Simulation summary

Compound; Case; Method; Remark; ²H quadrupole coupling constant C_Q [MHz]; η_Q
amorphous InGaZnO4; "H atom (of a hydroxyl; nearest O at 1.011 and 1.63 Å; its O has In at 2.10 Å (which has 5 O), Ga at 2.22 Å (5 O), In at 2.28 Å (7 O)) at interstitial H (charge -1; as a hydroxyl; nearest metals In at 2.4 Å, Zn at 2.5 Å, Ga at 2.6 Å, Zn at 2.9 Å and In at 3.0 Å)"; LAK on r2SCAN geometries; "such values missed their lab check, which had only other elements; a learned potential made the glass; the structure isn't a minimum in HSE06; it may ionize in a larger cell; metals trap two of the electrons, and in HSE06 such forms are almost never as stable as charge +1"; 0.168; 0.13